Calculated properties

Formula & Symmetry & Theory & Surface formation energy [J m-2] \\
\hline
BiLiSnTe3(0001) surface & P3m1, #156 & r2SCAN+rVV10 & 0.35 \\
Hf2Si(321) surface & I4/mcm, #140 & r2SCAN+rVV10 & 2.72 \\